{"formula": "LuHfSbO6", "sg": "P312", "xc": "DFT-r2SCAN", "calculated band gap [eV]": 3.9}
{"formula": "La6MoO12", "sg": "R-3", "case": "P = 6 GPa", "xc": "DFT-PBEsol", "remark": "without LO-TO splitting", "top optical phonon [cm-1]": 738}